Crystal	Case	Functional	Remark	Common logarithm of the first-order rate constant (s⁻¹) at 200 °C	Common logarithm of the first-order rate constant (s⁻¹) at 300 °C	Common logarithm of the first-order rate constant (s⁻¹) at 400 °C
inward H diffusion at Ru(10-11)	1.5 H atoms/nm², from its most stable site up to 2.15 Å deep to that 2.15 to 4.3 Å deep, no tunneling	r2SCAN+rVV10 + harmonic transition-state theory on rescaled rev-vdW-DF2 geometries and vibrations	the same calculation in rev-vdW-DF2 missed its lab check	8.2	9.1	9.7
inward B diffusion at Rh(100)	1.7 B atoms/nm², from its most stable site up to 2.15 Å deep to that 2.15 to 4.3 Å deep	RPBE + harmonic transition-state theory on rescaled rev-vdW-DF2 geometries and vibrations	not checked against measurements	-5.7	-2.4	0.0
N diffusion into the Al/Ni-terminated NiAl(110) surface	the most weakly bound atom of an adsorbed layer of 10.0 N atoms/nm² (7 per cell), with the others left on the surface, from its most stable site on the surface to that up to 2.15 Å deep	r2SCAN+rVV10 + harmonic transition-state theory on rescaled rev-vdW-DF2 geometries and vibrations	not checked against measurements; the layer reconstructs the surface, and other reconstructions may be lower; metastable, as a structure with a displaced host atom lies over 1 eV lower	-6.0	-2.7	-0.4